Calculated properties

Within HSE06, the (Ta(Hf) + Sn(Hf)) complex in monoclinic HfO2 (μ_tot(q = -1) = 0 μB, μ_tot(q = -2) = 1 μB, q = -1 in a metastable atomic configuration) is found to have a configuration-coordinate difference ΔQ between the q = -1 and q = -2 equilibrium geometries of 1.71 amu^½ Å and a largest shift in atomic position between the relaxed -1 and -2 charge states of 0.11 angstrom.
Within rev-vdW-DF2//r2SCAN+rVV10, the reaction Y-O-H* + Sn(NMe2)4 → Y-O-Sn(NMe2)3* + HNMe2 (next cycle's ligand exchange; following O-H* + YCp3 → O-Y(C5H5)2* + CpH and then O-Y(C5H5)2* + H2O → O-Y(C5H5)(OH)* + CpH and then O-Y(C5H5)(OH)* + H2O → O-Y(OH)2* + CpH; the grafted Y is bonded to three O and one OH of the surface) on (101)-oriented alpha-cristobalite SiO2 with a silanol number of 4.9 OH/nm2 (all single silanols) (calculated in a cell of 1.63 square nanometers) (remark: r2SCAN+rVV10 missed its lab check on barriers; a barrierless path may exist; a surface group had already gained or lost an atom, unlike in the equation; the starting fragment isn't quite the equation's) is found to have an activation energy from the adsorbed state of 0.26 eV, an ETS relative to the separated reactants of -1.46 eV, an E(TS) − E(adsorbed products) of 1.02 eV and an overall Ea (max. rise from any state to a later state, incl. desorption) of 0.98 eV.